Q: What does r2SCAN give for MnN (F-43m)?
A: The D$_{calc}$ is 5.22 g/cm3, the formation energy with respect to competing phases is 149 meV/atom, the E$_{coh}$ is 4.45 eV per atom and the total DOS at the Fermi energy is 0.69 per eV per atom.

Task: estimate the r²SCAN+rVV10 result for Ge1 S1 Se3 (Pmmn).
Answer: D$_{calc}$ 4.65 g/cm3, formation energy with respect to competing phases 135 meV/atom, E$_{coh}$ 3.12 eV per atom and total DOS at the Fermi energy 0.22 per eV per atom

Task: estimate the r²SCAN+rVV10 result for La2 Mg2 Te5 (P4$_{2}$/nmc).
Answer: D$_{calc}$ 5.13 g/cm3, formation energy with respect to competing phases 33 meV/atom and E$_{coh}$ 4.21 eV per atom

Task: estimate the r²SCAN+rVV10 result for 2H-WS$_{2}$ (P6$_{3}$/mmc).
Answer: D$_{calc}$ 7.58 g/cm3, formation energy with respect to competing phases -916 meV/atom and E$_{coh}$ 5.77 eV per atom
Experiment gives WS2 (P63/mmc) a density of 7.5 g/cm³ (tungstenite, hexagonal, 283 K) and a cohesive energy of 5.71 eV per atom (heats of formation).

Task: estimate the r2SCAN result for B1 La1 Rh1 (Pmma).
Answer: D$_{calc}$ 7.67 g/cm3, formation energy with respect to competing phases 68 meV/atom, E$_{coh}$ 5.87 eV per atom and total DOS at the Fermi energy 0.32 per eV per atom

Task: estimate the r2SCAN result for Ag4 Cd1 Fe2 O8 Sn1 (C2/m).
Answer: D$_{calc}$ 6.88 g/cm3, formation energy with respect to competing phases 32 meV/atom and E$_{coh}$ 4.06 eV per atom

Q: What does r2SCAN give for Ag1 Cu2 Se2 (Pmma)?
A: The D$_{calc}$ is 6.84 g/cm3, the formation energy with respect to competing phases is 35 meV/atom, the E$_{coh}$ is 3.29 eV per atom and the total DOS at the Fermi energy is 0.44 per eV per atom.

Q: What does r2SCAN give for Cd1 Mg1 Si1 (Pnma)?
A: The D$_{calc}$ is 4.58 g/cm3, the formation energy with respect to competing phases is 162 meV/atom, the E$_{coh}$ is 2.42 eV per atom and the total DOS at the Fermi energy is 0.17 per eV per atom.

Q: What does r²SCAN+rVV10 give for Bi2 Sb1 Se5 (P2/c)?
A: The D$_{calc}$ is 6.81 g/cm3, the formation energy with respect to competing phases is 22 meV/atom, the E$_{coh}$ is 3.02 eV per atom and the total DOS at the Fermi energy is 0.02 per eV per atom.

Task: estimate the r2SCAN result for alpha-Rh$_{2}$As.
Answer: D$_{calc}$ 10.11 g/cm3, formation energy with respect to competing phases -116 meV/atom, E$_{coh}$ 5.11 eV per atom and total DOS at the Fermi energy 0.34 per eV per atom

Q: What does r²SCAN+U give for Cs1 Fe1 O2 (I$\bar{4}$2d)?
A: The D$_{calc}$ is 4.94 g/cm3.

Task: estimate the r2SCAN result for SrGeO2 (P1).
Answer: D$_{calc}$ 4.82 g/cm3, formation energy with respect to competing phases 103 meV/atom and E$_{coh}$ 5.14 eV per atom